DFT results

| Compound | Symmetry | System | Functional | Remark | Result |
|---|---|---|---|---|---|
| rock-salt LaS | Fm-3m | - | MS2 | - | electronic density of states near the Fermi level (within about 0.2 eV) 0.532 states/eV per atom; average v_F 7.506 10⁵ m/s |
| Ta3SiC4 | P-43m, #215 | - | MS2 | - | electronic density of states near the Fermi level (within about 0.2 eV) 0.516 states/eV per atom |
| PtPdSnSi | Pmc21 | -1.5% biaxial strain in the (010) plane, other dimensions held | DFT-PBEsol | - | electronic density of states near the Fermi level (within about 0.2 eV) 0.243 states/eV per atom; strain energy 7.808 meV/atom; average in-plane stress (σ_xx + σ_yy)/2 (tensile > 0) -5.074 GPa |
| lanthanum monoselenide (LaSe) | Fm-3m, #225 | cell parameters taken from LaS | DFT-PBEsol | - | electronic density of states near the Fermi level (within about 0.2 eV) 0.518 states/eV per atom; average v_F 7.665 10⁵ m/s |
| RuCuGa4 | Pmmm, #47 | under biaxial strain of -0.75% in the (001) plane | DFT-PBE | - | electronic density of states near the Fermi level (within about 0.2 eV) 0.346 states/eV per atom |
| A15 Nb3Ga | - | - | DFT-PBEsol | - | electronic density of states near the Fermi level (within about 0.2 eV) 1.497 states/eV per atom |
| Ni5AuSn2 | Amm2, #38 | uniaxially strained by -3% along [010] | DFT-PBEsol | - | electronic density of states near the Fermi level (within about 0.2 eV) 0.552 states/eV per atom; strain energy 6.658 meV/atom; tension-positive uniaxial stress -5.762 GPa |
| CaCuOS | Pmmm, #47 | - | DFT-PBEsol | doubtful | electronic density of states near the Fermi level (within about 0.2 eV) 0.266 states/eV per atom |